First-principles data

* borosilicate glass (Si30B8O72 model, Si:B = 15:4), one triplet O2 molecule, at one cell's lowest site, centred 3.22 Å from the nearest atom of the undisturbed glass, closest contact O to B 3.16 Å: r²SCAN on r²SCAN+rVV10 geometries (remark: not checked against measurements; the glass is a bond-switching model; the search can miss sites where the gas takes an electron or reacts) solution energy (from the free gas, negative if bound) -0.10 eV